First-principles data

La$_{2}$PH$_{3}$ [P-3m1]; r2SCAN with spin–orbit coupling; valence spin splitting 0.00 meV; valence spin splitting coefficient α 0.00 eV Å; conduction spin splitting 0.00 meV; conduction spin splitting coefficient α 0.00 eV Å